three-coordinated Si defect (2 × Si, 1 × O neighbors) near the interface of Si(001) with Al2O3 (0.6 Å into the Si from interface 2, the lower (001) face of Si against Al2O3, total charge +1, reaction: Si-H → bare Si + H in a nearby bond) was studied in r²SCAN (remark: one path at one site in one model; the same calculation in HSE06 missed its lab check), where its energy of the transition state relative to the neutral passivated site alone and a hole at the valence edge of Si equals 2.43 eV and its energy of the final state relative to the neutral passivated site alone and a hole at the valence edge of Si equals 1.87 eV.